Simulation summary

crystal & symmetry & case & method & remark & result \\
\hline
Ti2Ni2Sn & P42/mnm & (100) slab, 10.1 Å film & LDA & doubtful: it includes the strain energy of another functional's geometry & γ_surf 2.2 J m-2 \\
ordered Cd0.2Hg0.4Zn0.4Se & Imm2 & (010) slab, 8.3 Å film & HISS & - & theoretical electronic band gap 2.0 eV \\
PbCO2Cl & C2/m & tellurium replacing chlorine (Te_{Cl}), 1 in 8 & r2SCAN & - & total magnetization of the cell 1 μB; largest local magnetic moment (spin contribution) 0.607 μB \\
Y3Cu2 & Cmmm & - & LDA & - & DOS within ~0.2 eV of E_F 1.051 states/eV per atom \\
MgY2SiO6 & R-3 & neutral silicon-site vacancy (V_{Si}), 40-atom cell & r2SCAN+D3(BJ) & - & theoretical max. energy gap near E_F 4.815 eV; theoretical energy gap between occupied and unoccupied states 0.000 eV \\
CsCl-type cobalt monosilicide & Pm-3m & titanium replacing cobalt (Ti_{Co}), 6.25% Ti & PBEsol & - & DOS within ~0.4 eV of E_F 0.662 states/eV per atom; degree of spin polarisation around E_F -25.52 %; total magnetization of the cell 6.803 μB; largest local magnetic moment (spin contribution) 0.727 μB \\
PbZrO3 & P21/c & - & MS-PBEl & doubtful: it includes the strain energy of another functional's geometry & formation energy per atom -2.4 eV atom⁻¹ \\
La4N2O & R-3m & - & MACE-MPA-0 (machine-learned potential) & - & formation energy per atom -1.7 eV atom⁻¹ \\
Mg3Au2Zn & P4/mmm & - & SevenNet-0 (machine-learned potential) & - & G_H 12.30 GPa; isotropic Young's modulus in the Voigt–Reuss–Hill (VRH) scheme 34.87 GPa; elastic stiffness c11 76.56 GPa; elastic stiffness c12 70.24 GPa; elastic stiffness c13 66.89 GPa; elastic stiffness c33 75.47 GPa \\
InGaAl3N5 & Cm & neutral Al vacancy (site 3 of 3), 30-atom cell & TASK & - & total magnetization of the cell 3 μB; largest local magnetic moment (spin contribution) 0.548 μB \\
InGaAlN3 & Cc & Cd substituting for In, 1 in 6 & HSEsol & - & theoretical max. energy gap near E_F 2.261 eV; total magnetization of the cell 1 μB; largest local magnetic moment (spin contribution) 0.328 μB \\
MgCdZn2Te4 & I-4 & neutral Cd-on-Zn antisite (site 1 of 2), 40-atom cell, from the pure elements & r2SCAN+rVV10 & - & energy of formation 0.1 eV \\
ZrRuIrAl & F-43m & (110) slab, 6.6 Å film & vdW-DF3-opt1 & - & work function φ 4.5 eV \\
Cs2AsBr5 & I4mm & barium replacing cesium (Ba_{Cs}), 1 in 8 & HSE06 & doubtful: a missing or small moment may come from starting with too little spin, or none & theoretical max. energy gap near E_F 3.131 eV; theoretical energy gap between occupied and unoccupied states 0.000 eV \\
HfCoAs & Pnma & (010) slab, 9.4 Å film & HSE06 & - & work function φ 4.3 eV \\
CaMg2Cu2 & C2/m & (010) slab, 8.1 Å film & HSE12s & - & theoretical electronic band gap 0.0 eV \\